DFT results

At the DFT-PBE level, cubic Hg$_{3}$NF$_{3}$ in Pm$\bar{3}$m shows an E$_{f}$ of -0.53 eV per atom.
At the SevenNet-l3i5+D3(BJ) (machine-learned potential) level, rhombohedral BaAl$_{2}$HfO$_{6}$ in R32 shows an E$_{f}$ of -2.96 eV per atom.
According to DFT-PBE, Ag6ZnMg in P4/mmm has an E$_{f}$ of -0.10 eV per atom.
According to SevenNet-l3i5 (machine-learned potential), MgCu4O5 in P63mc (remark: doubtful: it relaxed to a cell whose proportions differ from the given one's by over 8%) has an E$_{f}$ of -0.84 eV per atom.
At the MACE-MPA-0 (machine-learned potential) level, Pd3Ni3Cd2N2 in P4mm (remark: doubtful: it relaxed to a cell whose proportions differ from the given one's by over 8%) shows an E$_{f}$ of 0.02 eV per atom.
According to DFT (LDA), rhombohedral CSi$_{3}$ in R3 (remark: doubtful: it includes the strain energy of another functional's geometry) has an E$_{f}$ of 0.21 eV per atom.
According to DFT-PBE, tetragonal W$_{2}$GeSi$_{3}$ in I4$_{1}$md (remark: doubtful: it includes the strain energy of another functional's geometry) has an E$_{f}$ of -0.21 eV per atom.
At the PBE+D3(BJ) level, Ga3Sb2PAs4 in R3m shows an E$_{f}$ of 0.02 eV per atom.
According to DFT-PBE, Hg3ZnS2Se2 in I4/mmm has an E$_{f}$ of -0.09 eV per atom.
In the lab, HfSi (Pnma) shows a formation enthalpy of -142 kJ/mol (298 K). According to PET-MAD-S 1.6 (machine-learned potential), hexagonal HfSi in P6$_{3}$/mmc (started as NiAs type) (remark: doubtful: it relaxed to a cell whose proportions differ from the given one's by over 8%) has an E$_{f}$ of -0.49 eV per atom.
At the DFT-PBE level, rhombohedral CrRu$_{3}$Si$_{4}$ in R3 (remark: doubtful: it includes the strain energy of another functional's geometry) shows an E$_{f}$ of -0.53 eV per atom.
At the DFT-r2SCAN level, orthorhombic Co$_{2}$PtNi in Cmmm (remark: doubtful: it includes the strain energy of another functional's geometry) shows an E$_{f}$ of -0.05 eV per atom.